Computed values

Crystal & System & Functional & Remark & Specific resistance added to the clean boundary's [fΩ m²] & Specific resistance [fΩ m²] & Mean electron reflection probability [%] & Landauer conductance per area [×10¹⁵ S/m²] \\
\hline
B at the Σ9 (114)[1-10] symmetric tilt grain boundary in bcc Mo & interstitial, 1.19 solute atoms per nm² & PBEsol + Landauer transport & the same calculation in r2SCAN missed its lab check on pure metals' clean boundaries; may not be converged & -0.016 & 0.825 & 51.1 & 0.6199 \\